First-principles data

Mg on C's site in 3C-SiC in F-43m (charge +1, 1 unpaired electron, Mg relaxed off the site, like an interstitial beside a vacancy, no free-carrier scattering) was studied in r2SCAN + T-matrix and Boltzmann transport (remark: this method missed its lab check on dopants that give free carriers; the defect's scattering is probably a little low; leaves out scattering by the defect's spin or reorientation; may not be converged in the phonon mesh; rough, as its electronic state depends on the k-points), where its κ_ph (T = 300 K, n_def = 1 × 10¹⁷ cm⁻³) equals 501 W/m·K, its k_L (300 K, defect conc. 1e18 cm⁻³) equals 469 W/m·K, its k_L (300 K, defect conc. 1e19 cm⁻³) equals 334 W/m·K and its lattice thermal conductivity at room temperature for a defect concentration of 1 × 10²⁰ cm⁻³ equals 147 W/m·K.